Computed values

SF<sub>6</sub> adsorbed on OH-terminated amorphous SiO<sub>2</sub> (4.1 OH nm⁻²), intact molecule, surface coverage 0.69 nm^-2
functional: r2SCAN+rVV10
remark: one small patch, and a learned potential made the glass; the surface is metastable, as it has a lower form
deformation energy of the surface: 0.00 eV
deformation energy of the adsorbate: 0.01 eV
interaction energy of the deformed adsorbate and surface: -0.42 eV
nonlocal dispersion term of the adsorption energy: -0.28 eV

adsorbed atomic fluorine on the pristine α-Al<sub>2</sub>O<sub>3</sub>(1-102) surface, coverage of 0.82 nm⁻²
functional: r2SCAN+rVV10
remark: the gap nearly closes, so it's sensitive to the cell and method
deformation energy of the surface: 1.46 eV
interaction energy of the deformed adsorbate and surface: -4.38 eV
nonlocal dispersion term of the adsorption energy: -0.06 eV
zero-point energy change on adsorption: 0.06 eV
highest harmonic wavenumber of the adsorbate: 790 cm-1

adsorbed CHF<sub>3</sub> on rutile TiO<sub>2</sub>(110) after chlorination to 2.6 terminal plus 2.6 bridging Cl per nm², intact molecule, surface coverage 0.87 nm^-2
functional: r2SCAN+rVV10
deformation energy of the surface: 0.06 eV
deformation energy of the adsorbate: 0.04 eV
interaction energy of the deformed adsorbate and surface: -0.78 eV
nonlocal dispersion term of the adsorption energy: -0.29 eV
zero-point energy change on adsorption: 0.03 eV
highest harmonic wavenumber of the adsorbate: 3149 cm-1

RuCp2 adsorbed on Si(111), with one Cl on each top Si atom, intact molecule, surface coverage 0.87 nm^-2
functional: r2SCAN+rVV10
remark: the gap nearly closes, so it's sensitive to the cell and method
deformation energy of the surface: 0.00 eV
deformation energy of the adsorbate: 0.00 eV
interaction energy of the deformed adsorbate and surface: -0.45 eV
nonlocal dispersion term of the adsorption energy: -0.34 eV

H<sub>2</sub>O/m-HfO<sub>2</sub>(001) (clean surface), intact molecule, surface coverage 0.95 nm^-2
functional: r2SCAN+rVV10
remark: the surface is metastable, as it has a lower form; at best metastable, as a reacted form is lower in r2SCAN+rVV10
deformation energy of the surface: 0.24 eV
deformation energy of the adsorbate: 0.12 eV
interaction energy of the deformed adsorbate and surface: -2.00 eV
nonlocal dispersion term of the adsorption energy: -0.17 eV
zero-point energy change on adsorption: 0.10 eV
highest harmonic wavenumber of the adsorbate: 3739 cm-1